Computed values

Formula	Space group	Functional	net spin moment [μ_B/atom]
Co4Al3Ge	P4/mmm	DFT (PBEsol)	0.2